Crystal; Symmetry; System; Functional; Remark; Result
amorphous In-Zn-O with In:Zn = 1:1; -; "Zn atom (bonded to 4 O; 3.70 Å from the defect) at interstitial H (charge -1; as H on metal; nearest metals Zn at 1.6 Å, Zn at 1.7 Å, In at 3.3 Å, Zn at 3.5 Å and In at 3.6 Å)"; LAK on r2SCAN geometries; "such values missed their lab check; a learned potential made the glass; usually not the lowest form at this charge"; C_Q (e²qQ/h) of ⁶⁷Zn -25.3 MHz
the reaction Si3H8* → SiH3SiH2SiH2* + H* on Si-terminated tetragonal MoSi2(112) precovered with 5.6 I per nm²; -; 1.24 nm² cell; rev-vdW-DF2; "this method missed its lab check on clean surfaces' barriers; the barrier may be far too high, as the path may not begin at the reactant's lowest pose; the surface itself rearranges; the layer rearranges into a higher form than its reference, and a lower one may exist; the search may have missed a lower arrangement of the layer"; E_TS relative to the gas-phase reactant 0.73 eV
rocksalt MgO; -; gallium–lithium defect pair (GaMg–LiMg), charge +1, spin 1/2, about Cs symmetry, nucleus: O with 1 Ga at 1.99 Å, 4 Mg at 2.08 to 2.18 Å and 1 Li at 2.18 Å, 3.0 Å from the atom with the most spin, mean of 2 alike; DD-PBE0 on HSE06 geometries; HSE06, which gave the structure, may spread the hole too far; "isotropic hyperfine parameter a for ¹⁷O -1.76 MHz; axial component of the ¹⁷O hyperfine tensor, (A∥ − A_iso)/2 -3.17 MHz; ¹⁷O nuclear quadrupole coupling e²Qq/h -2.71 MHz; spin density integrated over the atom's Voronoi cell 0.016 electrons"
4H-SiC; P6_3mc, hexagonal; phosphorus–fluorine defect pair (P_Si–F_i), 4H polytype, charge +1, spin 1/2, on the quasi-cubic site of Si, about C1 symmetry, nucleus: Si with 4 C at 1.86 to 1.90 Å, 1.9 Å from the atom with the most spin; DD-PBE0 on HSE06 geometries; this charge is never the stable one; spin density integrated over the atom's Voronoi cell 0.001 electrons
C dangling bond back-bonded to three Si atoms near the interface of SiO2 on the polar (0001) and (000-1) faces of 4H-SiC; -; 0.8 Å into the 4H-SiC from interface 2, the C face, (000-1), of 4H-SiC against SiO2, total charge +1, reaction: C-H → bare C + H on a nearby anion; r2SCAN meta-GGA; "one path at one site in one model; the products have a lower arrangement; only H's modes are counted; the same calculation in HSE06 missed its lab check"; "ΔE_ZPE‡ (forward, H) -0.140 eV; change in forward barrier height due to zero-point energy, deuterated -0.099 eV; zero-point correction to the reverse barrier with hydrogen -0.146 eV; ΔZPE of the reverse barrier with deuterium -0.104 eV; ΔE_ZPE (reaction, H) 0.007 eV; ZPE correction to the reaction energy (D) 0.005 eV"
hydroxylated (0001) surface of α-Al2O3 with a bridging OH density of 15.3 nm⁻²; -; "surface O atom (bonded to H and 2 Al, and to Ga of the adsorbate; donating 2 H bonds to O; 0.1 Å above the adsorbate-free surface's top heavy atom) beside the adsorbed product of the step O-H* + GaEt3 → O-GaEt2* + C2H6, areal coverage of 0.73 per square nanometer"; HSE06 ΔSCF on r2SCAN+rVV10 geometries; "its lab check passed, but had no case like this; the product may have lower forms"; "BE(O 1s) relative to E_vac of the surface prior to adsorption (single-line experimental calibration) 536.17 eV; O 1s relative binding energy (substrate line set to zero) 2.01 eV"
α-quartz SiO2(10-10) with 7.6 vicinal silanols per 100 Å²; -; etch step (*O)3Si(OH) + H2O(g) → (*O)2Si(OH)2 + *OH (H2O breaking the Si-O back bond), 1.31 nm² supercell; transition-state theory on r2SCAN+rVV10; this method missed its lab check on barriers; "log10 of the forward rate per vacant site (s⁻¹) from the gas at a reactant partial pressure of 1 Torr and 25 °C -20.8; log10 of the forward rate per vacant site (s⁻¹) from the gas at a reactant partial pressure of 1 Torr and 250 °C -11.1; log10 of the forward rate per vacant site (s⁻¹) from the gas at a reactant partial pressure of 1 Torr and 600 °C -5.8; log base 10 of the per-second reaction rate constant of the adsorbed species at 25 °C -20.1; log base 10 of the per-second reaction rate constant of the adsorbed species at 250 °C -6.2; log base 10 of the per-second reaction rate constant of the adsorbed species at 600 °C 1.2"
Au3Hf; Pmmn, orthorhombic; axes labelled so that a is shorter than b; RPBE; not checked against measurements; "G/A (ballistic) across (001) 0.368 ×10¹⁵ S/m²; G/A (ballistic) across (100) 0.479 ×10¹⁵ S/m²; G/A (ballistic) across (010) 0.679 ×10¹⁵ S/m²; G/A (ballistic) across (110) 0.541 ×10¹⁵ S/m²; G/A (ballistic) across (101) 0.452 ×10¹⁵ S/m²; G/A (ballistic) across (011) 0.538 ×10¹⁵ S/m²"
gaseous Se(OiPr)2; -; name: diisopropoxoselenium; binary-encounter-Bethe (BEB) theory on G0W0 levels//ωB97X-D3(BJ); not checked against measurements; "Maxwellian EII rate coefficient at kT_e = 2 eV 6.5e-16 m³/s; Maxwellian EII rate coefficient at kT_e = 3 eV 5e-15 m³/s; Maxwellian EII rate coefficient at kT_e = 5 eV 3.2e-14 m³/s; Maxwellian EII rate coefficient at kT_e = 10 eV 1.7e-13 m³/s"
bare Ru(0001); -; one impact of a neutral 25 eV O atom, incident along the normal, aimed at a point 0.1 Å from the highest Ru atom, on a line that passes 0.10 Å from Ru at the top and 1.48 Å from Ru 2.0 Å below the top, slab at 0 K, at the moment of the greatest force on the projectile; r2SCAN molecular dynamics; "the pseudopotentials make the closest collision's repulsion too high; one trajectory, not a mean"; "F_projectile 143.4 eV/Å; d(projectile–nearest Ru) 1.10 Å; signed depth of the projectile from the uppermost host atom (positive downward) -1.08 Å; kinetic energy of the projectile 0.50 eV"
2H-AlN; -; silicon–vacancy defect pair (SiAl–VAl), net charge 0, spin quantum number 1, approx. C1 local symmetry; HSE06 hybrid DFT; -; "net unpaired spin on all aluminum atoms combined 0.01 electrons; net unpaired spin on all nitrogen atoms combined 1.99 electrons; net unpaired spin on all silicon atoms combined 0.00 electrons"
monoclinic HfO2(010) sandwiched between Mo(110) electrodes with 5.6 additional O atoms/nm²; -; "O atom (bonded to 1 Hf at 1.97 Å and 2 Mo at 2.00 to 2.08 Å; 4.1 Å from the defect's centre; 1.2 Å outside the electrode's outer plane) at Al on Hf's site (3.3 Å into the monoclinic HfO2(010) from the electrode's outer plane) in a stack"; LAK ΔSCF on r2SCAN geometries; "atoms' shifts narrowly missed their lab check; one small model of the interface; atoms move off their sites; the oxide's binding energies are probably too high"; O 1s XPS peak position in binding energy (E_F = 0, calibrated to one measured peak) 530.74 eV
(111) surface of germanium with every outermost atom terminated by a single bromine atom; -; etch step (*Ge)3GeBr + HF(g) → (*Ge)2GeBrF + *GeH (HF breaking the Ge-Ge back bond), 1.25 nm² supercell; r2SCAN+rVV10; -; zero-point contribution to the adsorption energy of the reactant 0.03 eV
NH2/OH/NH-terminated a-Si2N2O (1.7, 3.4 and 3.4 groups/nm², respectively); -; etch step (*NH)2(*O)Si(OH) + HF(g) → (*NH)2SiF(OH) + *OH (HF breaking the Si-O back bond, with a neighbouring group of the surface as the proton's relay), site: Si, initial bonds: O 1.62 Å, O 1.66 Å, N 1.70 Å, N 1.73 Å, bond broken: 1.66 Å, cell area: 1.18 nm²; r2SCAN+rVV10; "not checked against measurements; one patch of a glass that a learned potential made; one site of one small amorphous model; the surface is metastable, as it has a lower form"; binding energy of the reactant to the surface (negative if bound) -0.87 eV
β-Ga2O3 (C2/m) with Se on 4.17% of the Ga sites (1.6×10²¹ cm⁻³); -; periodic array of neutral dopants, site beside 4 O, at the undoped r2SCAN lattice, site symmetry m, no spin-orbit coupling; HSE06 on r2SCAN geometries; "not checked against measurements; another form is close in energy, and other methods may prefer it"; "spin magnetic moment per dopant atom 1 μB; Se magnetic moment 0.47 μB; local magnetic moment on the neighbors of Se 0.28 μB"
substrate-free HfO2 film 5 cation layers thick, cut parallel to the (111) plane of the monoclinic P21/c crystal; -; adsorbate density 3 HCl/49 Å² on each face; r2SCAN+rVV10; not checked against measurements; "Δd_1,2/d_bulk (cation layers counted from the surface, average of both surfaces) 0.6 %; Δd_2,3/d_bulk (cation layers counted from the surface, average of both surfaces) 0.4 %"
ferroelectric Pca2_1 Hf0.5Zr0.5O2(001) film sandwiched between Ti-terminated TiN(111) electrodes under short-circuit conditions; -; 8 cation planes thick, ordered alloy, rock-salt TiN strained to fit the film, abrupt single-domain model, polarization counted from cubic fluorite, with Ru in place of the metal of the electrode's first plane at its top interface; r2SCAN+rVV10; "not checked against measurements; such voltages were far off in lab checks, mostly with the wrong sign"; internal bias voltage at zero displacement field (top minus bottom electron barrier height) 1.18 V
Ta4N5; I4/m; In on Ta's site, rich limits set by the pure elements or spontaneous vacancies, ignoring other compounds; optB86b-vdW on r2SCAN geometries; not checked against measurements; "dissolution energy of In from bulk In (Ta-rich) 4.78 eV; dissolution energy of In from bulk In (N-rich) 2.22 eV"
Sb adatom on Pd(111); -; -; GGA-PBEsol; not checked against measurements; ΔE_ads from the free atom (negative = exothermic) -5.043 eV
bare Al(111); -; ordered monolayer of the thiol C8H18S (R-SH → RS* + ½ H2, R = octyl), 4.84 molecules per nm², 1 per cell; optB88-vdW on rev-vdW-DF2 geometries; "not checked against measurements; noisy by about 0.05 eV"; Φ_bare 4.26 eV
TiN(111), with a full layer of NH in the places of the next N; -; reaction N-H* + SiCl4 → N-SiCl3* + HCl (first ligand exchange), 0.93 nm² cell; transition-state theory on RPBE//r2SCAN+rVV10; "r2SCAN+rVV10 missed its lab check on barriers; a higher saddle may lie on the way"; "log10 of the rate in s⁻¹ per unoccupied site for gas-phase reactant at 1 Torr crossing the barrier at 100 °C -28.5; log10 of the rate in s⁻¹ per unoccupied site for gas-phase reactant at 1 Torr crossing the barrier at 200 °C -22.2; log10 of the rate in s⁻¹ per unoccupied site for gas-phase reactant at 1 Torr crossing the barrier at 300 °C -18.1; log10 of the rate in s⁻¹ per unoccupied site for gas-phase reactant at 1 Torr crossing the barrier at 400 °C -15.2"
amorphous Ga-Zn-O with Ga:Zn = 1:1; -; "Ga atom (with a share of the trapped electrons; neighbours O at 1.89 and 1.96 Å; H at 1.64 Å; nearest metal Ga at 2.49 Å; 1.23 Å from the defect) at an O vacancy holding one H (charge -1; as H on metal; the missing O was bonded to 2 Ga and 1 Zn; nearest metals Ga at 1.2 Å, Ga at 1.8 Å, Zn at 2.1 Å, Ga at 3.4 Å and Ga at 3.7 Å)"; LAK ΔSCF on r2SCAN geometries; "not checked against measurements; a learned potential made the glass; metals trap two of the electrons; without the cell's charged background, about 0.2 eV higher per unit of positive charge"; Ga 2p XPS binding energy shift vs. the mean over Ga atoms in the defect-free film -0.22 eV
gaseous MoCl4(thf)2; -; name: tetrachlorobis(tetrahydrofuran)molybdenum; r2SCAN-D4//ωB97X-D3(BJ); the singlet is spin-contaminated, so the true gap is probably about twice this; S–T gap E_singlet − E_triplet (without ZPVE) 0.32 eV
atomic Cu adsorbed on Al/Cu-terminated η2-CuAl(001) (axes b < c < a); -; -; RPBE//rev-vdW-DF2; the same calculation in rev-vdW-DF2 missed its lab check; formation energy referenced to solid Cu 0.47 eV